Simulation summary

According to DFT (PBEsol), MgZnO2 (R-3m) (-3% uniaxial strain along [0001]) has an E_strained − E_unstrained of 7.448 meV/atom and an axial stress under uniaxial loading (tensile positive) of -8.040 GPa. According to rSCAN, Ti8C5 (R-3m, No. 166) (pressurized to 8 GPa) has an average DOS within approximately ±0.4 eV of the Fermi level of 0.458 states/eV per atom. At the HSE03 level, TiSnO4 (Pnc2, No. 30) (-2.4% [010] uniaxial strain, lateral dimensions fixed) shows a calculated band gap E_g of 4.3 eV. According to MACE-MPA-0 (machine-learned potential), Zr4MoN5 (R-3m, No. 166) has an atomic volume of 12 Å^3/atom. According to DFT (PBE), lithium hexafluorophosphate (R-3, No. 148) (ε_biax = +3% in the (0001) plane, all other strains zero) has an E_strained − E_unstrained of 1.458 meV/atom and a direction-averaged in-plane stress σ_ip (positive for tension) of 0.913 GPa. At the DFT (PBE) level, CuZn2InSe4 (I-42m, No. 121) (pressurized to 1.5 GPa) shows a lowest optical phonon frequency at Γ (imaginary shown as negative) of 60.17 cm^-1. According to DFT (PBEsol), ZrSi3C2Ge2 (P3m1, No. 156) has a density of 4.863 g cm⁻³, an average nearest-neighbor distance of 2.128 Å, a lattice parameter a of 3.116 Å, a lattice constant c of 14.00 Å and an avg. NN distance at the Zr site (10 neighbors) of 2.990 Å. According to revPBE, β-silicon carbide (remark: doubtful: it includes the strain energy of another functional's geometry) has an enthalpy of formation of -0.3 eV per atom. In experiments on it, the formation enthalpy is -0.338 eV/atom (cubic, beta, 298.15 K). At the PBE+D3(BJ) level, NbSn2S5Se (P3m1, No. 156) shows an atomic volume of 22 Å^3/atom. At the SevenNet-l3i5 (machine-learned potential) level, RuOS (Pmn21, No. 31) shows a lowest optical phonon frequency at Γ (imaginary shown as negative) of 123.2 cm^-1. At the r2SCAN+rVV10 level, a sheet of Hf2ZrS2Se4 shows an orientationally averaged effective hole mass (harmonic average) of 0.223 m_0. At the DFT (PBE) level, cubic perovskite barium titanium oxide (+3% (001) biaxial strain) shows a density of 5.703 g cm⁻³, an average nearest-neighbor distance of 2.191 Å, a shortest O–neighbor distance in the first coordination shell of 1.973 Å, a maximum first-shell bond length around oxygen of 2.074 Å and a (001) out-of-plane strain of -2.004 %. Measurements on unstrained BaTiO3 (cubic, Pm-3m) find a density of 6.02 g/cm³. According to DFT (PBE), CaNi4O8 (R-3m, No. 166) has a net magnetization of 0.1 μB per atom. At the PBE+U level, spinel-type Fe2AlO4 (+3.6% shear, axes [001] and [110]) shows a maximum spin magnetic moment on a single atom of 4.355 Bohr magnetons. At the WC level, CaCu3Zn2 (Cmmm, No. 65) (-1% (010) biaxial strain) shows an atomic volume of 15 Å^3/atom. At the DFT-LDA level, ordered Hg0.5Zn0.5S (Cm, No. 8) (-1.5% strain applied along the [010] axis) shows an electron effective mass of 0.08 m_0. At the DFT (PBE) level, InGa2As3 (Cm, No. 8) shows a density of 5.160 g cm⁻³, an average nearest-neighbor distance of 2.519 Å, a lattice parameter a of 15.51 Å, a length of lattice vector b of 4.156 Å, a lattice constant c of 9.946 Å and a β angle of the conventional unit cell of 105.9 °. At the DFT (PBE) level, Sr2LaBiO6 (P4/mmm, No. 123) shows an enthalpy of formation of -2.1 eV per atom. According to r2SCAN meta-GGA, an ultrathin sheet of ZrSSe (remark: doubtful) has an electron affinity (EA) of 5.1 eV. At the WC level, Co2Cu2Al (Imm2) (-0.5% uniaxial strain along [100]) shows an average DOS within approximately ±0.2 eV of the Fermi level of 0.662 states/eV per atom, a spin polarization ratio near the Fermi energy of -37.35 % and a maximum spin magnetic moment on a single atom of 1.499 Bohr magnetons. At the GLLB-SC level, a sheet of WS2 (-1.5% biaxial strain in its plane) shows a calculated minimum direct band gap of 3.020 eV. At the MACE-MPA-0 (machine-learned potential) level, AuPdSnBi (P3m1) shows a G_H of 18.30 GPa, a Young's modulus (Voigt–Reuss–Hill average) of 50.82 GPa, a second-order elastic constant C11 of 97.23 GPa, a second-order elastic constant C12 of 73.23 GPa, a second-order elastic constant C13 of 55.94 GPa and a second-order elastic constant C33 of 118.3 GPa. According to SevenNet-l3i5 (machine-learned potential), Cu2CdSiO4 (P-3m1, No. 164) has a second-order elastic constant C44 of 5.90 GPa. At the PBE+D3(BJ) level, In3GaSe2S2 (R3m) (+3% biaxial strain in the (0001) plane) shows an orientationally averaged effective hole mass (harmonic average) of 0.352 m_0, an E_strained − E_unstrained of 11.59 meV/atom and a direction-averaged in-plane stress σ_ip (positive for tension) of 2.278 GPa. According to DFT-LDA, zinc(II) selenide (P63/mmc, No. 194) (remark: doubtful: it includes the strain energy of another functional's geometry) has an enthalpy of formation of -0.4 eV per atom. In the lab, ZnSe (F-43m) shows a formation enthalpy of -163 kJ/mol (298 K). According to DFT (PBE), KLaRu2O6 (P4/mmm, No. 123) (-3% (100) biaxial strain) (remark: doubtful) has a net magnetization of 0.0 μB per atom. At the DFT (PBE) level, CsSnI2Br (P4/mmm, No. 123) (Pmmm atomic arrangement) shows an atomic volume of 47 Å^3/atom. At the DFT (PBEsol) level, HfSnGe2O8 (Cmm2, No. 35) (+2.25% (001) biaxial strain) shows an atomic volume of 11 Å^3/atom. According to DFT (PBE), a sheet of WTe2 (+2% uniaxial strain in its plane, at right angles to a shortest lattice vector) has an in-plane lateral strain of -0.724 %. According to r2SCAN+rVV10, Zr3Nb2N5 (R-3m, No. 166) (remark: doubtful: it includes the strain energy of another functional's geometry) has an enthalpy of formation of -1.7 eV per atom. According to LAK, ordered BiSbS1.5Te1.5 (Cm, No. 8) (remark: doubtful: it includes the strain energy of another functional's geometry) has an enthalpy of formation of -0.2 eV per atom. According to DFT (PBE), Sr3Ru2SnO9 (Cmmm) (+0.75% biaxial strain in the (001) plane) (remark: doubtful) has an E_strained − E_unstrained of 1.507 meV/atom.